Computed values

BEEF-vdW on rev-vdW-DF2 geometries predicts that an ordered monolayer of the amine C8H19N (R-NH2 → RNH2*, R = octyl) on pristine RuO2(110) (remark: this kind of calculation missed its lab check; r2SCAN+rVV10's magnetism here may be an artefact; at one density or more, without spin, though the layer may be magnetic) has a SAM packing density with the lowest energy per adsorbate (2.55 vs 3.4 vs 5.1) of 2.55 molecules/nm². r2SCAN+rVV10 predicts that a Si dangling bond (backed by three Si, a centre of the Pb family) near the interface of SiO2 layer on Si(001) (0.9 Å into the Si from interface 1, total charge 0, reaction: Si-Cl + H2O → Si-OH + HCl) (remark: one path at one site in one model; the products have a lower arrangement; not checked against measurements) has an energy of the final state with respect to the neutral passivated site alone and a free H2O molecule of 1.11 eV.